Simulation summary

Q: What does hybrid DFT (HSE06) give for substitutional Ta on the Ti site (Ta(Ti)) in Pd2TiV5 (P-4m2) (1 out of 4)?
A: The DOS within ~0.4 eV of E_F is 0.796 states/eV per atom.

Q: What does DFT (PBEsol) give for a substitutional Co atom (CoMn) (site 1 of 4) in Mn (I-43m) (1 out of 29)?
A: The a-axis length is 8.477 Å, the ⟨d_NN⟩ (dopant site, 16-fold coordination) is 2.630 Å and the volume change per atom is -0.332 %.

Task: estimate the PET-OMat-S (machine-learned potential) result for an ordered AlP0.5As0.5(100) slab (Pca21) (film thickness 6.8 Å).
Answer: E_surf 0.34 J m⁻²

Q: What does DFT (r2SCAN) give for a neutral Nb monovacancy (VNb) (site 4 of 6) in C3N4Nb6Ta (Cm) (42 atoms/cell)?
A: The average outward movement of the atoms coordinating the defect site is 0.160 Å and the maximum host-atom displacement is 0.214 Å.

Q: What does HISS give for the (0001) surface of MgPd4Sn2 (R-3m) (14.5 Å film)?
A: The calculated band gap E_g is 0.00 eV.

Task: estimate the vdW-DF2 result for Al7Zn2 (P-31m).
Answer: DOS within ~0.2 eV of E_F 0.351 states/eV per atom

Task: estimate the PET-OMat-S (machine-learned potential) result for an As2Cr(010) slab (Cmc21) (film thickness 17.0 Å).
Answer: E_surf 0.71 J m⁻²

Task: estimate the DFT-LDA result for an IrPd2Te6(10-10) slab (P-31m) (film thickness 18.5 Å).
Answer: WF 5.02 eV

Q: What does DFT (PBEsol) give for Cu4KNa3S4 (C2/m)?
A: The mean atomic volume is 18.5 Å^3/atom.

Task: estimate the DFT-LDA result for a Heusler PbPd2Sc(110) slab (film thickness 7.0 Å).
Answer: WF 4.38 eV

Task: estimate the DFT (PBEsol) result for a neutral interstitial He atom (He(i)) in AlF6MnTl (P312) (27 atoms/cell).
Answer: calculated largest gap near E_F 2.801 eV and calculated HOMO-LUMO energy gap ΔE_HL 2.801 eV

Q: What does hybrid DFT (HSE06) give for substitutional Nb on the Zr site (NbZr) in Al6MoZr (P4/mmm) (1 out of 4)?
A: The DOS within ~0.4 eV of E_F is 0.202 states/eV per atom.

Q: What does DFT (r2SCAN) give for AlCuPt2 (P4/mmm)?
A: The DOS within ~0.4 eV of E_F is 0.200 states/eV per atom.

Q: What does HSE06+D3(BJ) give for MoS2Se2Ta (Pmc21)?
A: The DOS within ~0.4 eV of E_F is 0.320 states/eV per atom.

Task: estimate the PBEsol+D3(BJ) result for K2MgH4 (I4/mmm) (remark: doubtful: it includes the strain energy of another functional's geometry).
Answer: formation enthalpy -0.34 eV atom⁻¹

Q: What does DFT (r2SCAN) give for a CrMo2N4W(11-20) slab (P-6m2) (film thickness 7.0 Å)?
A: The E_surf is 2.57 J m⁻².

Q: What does DFT (r2SCAN) give for substitutional Mn on the Ta site (MnTa) in Al2Ta (Pnma) (1 out of 8)?
A: The substitution energy is 0.44 eV.

Q: What does hybrid DFT (HSE06) give for an InSe2V(11-20) slab (P-6m2) (film thickness 8.2 Å)?
A: The calculated band gap E_g is 0.00 eV.

Q: What does r2SCAN+SOC give for Sb substituting for Se in Cu2PdGeSe4 (I-42m) (1 in 16) (remark: doubtful: it includes the strain energy of another functional's geometry)?
A: The substitution energy is 0.56 eV.

Task: estimate the SevenNet-0 (machine-learned potential) result for Mg4AgGa5 (P4/mmm).
Answer: mean atomic volume 19.1 Å^3/atom

Q: What does DFT (r2SCAN) give for Se substituting for O in MgHOF (Pnma) (1 in 8)?
A: The a-axis length is 10.21 Å, the length of lattice vector b is 3.116 Å, the unit-cell edge length c is 4.926 Å, the mean dopant–nearest-neighbour distance is 1.440 Å and the volume change per atom is 10.52 %.

Q: What does MACE-MPA-0 (machine-learned potential) give for substitutional Co on the Cu site (CoCu) in CuHfMgNi (F-43m) (1 out of 8)?
A: The substitution energy is -0.25 eV.

Task: estimate the DFT (r2SCAN) result for P5Y (P21/m).
Answer: calculated largest gap near E_F 0.338 eV and calculated HOMO-LUMO energy gap ΔE_HL 0.338 eV

Q: What does SevenNet-l3i5+D3(BJ) (machine-learned potential) give for a 2D sheet of Br6CdV2 (C2/m) (2-layer) (remark: not the ground state)?
A: The cleavage energy E_cl is 0.24 J m⁻².